| formula | symmetry | case | method | remark | result |
|---|---|---|---|---|---|
| Nb2CSi(11-20) surface | P63/mmc | 4.8 Å thick film | r2SCAN+D3(BJ)+SOC | - | work function Φ 4.05 eV |
| BaPd2Au4 | I4/mmm | - | PET-MAD-S 1.6 (machine-learned potential) | - | GH 25.43 GPa; Hill Young's modulus EH 70.35 GPa; C11 129.2 GPa; C12 103.8 GPa; C13 68.33 GPa; C33 163.9 GPa |
| Ag4Co3IrTe8 | R-3m | - | DFT-r2SCAN | doubtful: the cell and its end members may not have kept one structure | mixing energy relative to AgIrTe2 and AgCoTe2 in the R-3m structure 7.969 meV atom⁻¹ |
| Mg2Si2P3As | C2 | sulfur substitutional on phosphorus (S_P) (site 1 of 2), S doping level: 16.7% | DFT-HSE06 | - | calculated width of the largest electronic gap close to EF 1.425 eV; calculated ε(lowest unoccupied) − ε(highest occupied) 0.000 eV |